Computed values

compound	space group	system	functional	remark	maximum zone-center phonon frequency (no LO-TO splitting) [cm^-1]
Al₂NP	#115	-	DFT (PBEsol)	without LO-TO splitting	533
NNi₃Ru	#12	-	PET-OMat-S (machine-learned potential)	without LO-TO splitting	654
Co₃Fe₃Pd	#146	-	PET-OMat-S (machine-learned potential)	without LO-TO splitting	260
CuPt-ordered InP₀.₅As₀.₅	-	-	DFT (PBEsol)	without LO-TO splitting	300
La2MoSbS2	P-4m2	-	MACE-MPA-0 (machine-learned potential)	without LO-TO splitting	217
AgCl₂Li	#166	+1.6% strain along [11̄00], no Poisson relaxation	optB88-vdW	without LO-TO splitting	279
ordered Cd₀.₅Hg₀.₅Se	#115	using the ZnHgSe₂ cell parameters	DFT (LDA)	without LO-TO splitting	232
tetragonal strontium hafnium oxide	-	-	vdW-DF	without LO-TO splitting	786
Si₅Sn₇	#5	-	DFT (PBEsol)	without LO-TO splitting	414
C₂GeTi	#186	(0001) plane strained biaxially by +0.8%	PET-OMat-S+D3(BJ) (machine-learned potential)	without LO-TO splitting	739
ordered W₀.₅Mo₀.₅Te₂	-	sheet	DFT (PBE)	without LO-TO splitting	276
CuAu-type NiPt	-	at a pressure of 16 GPa	AM05	without LO-TO splitting	310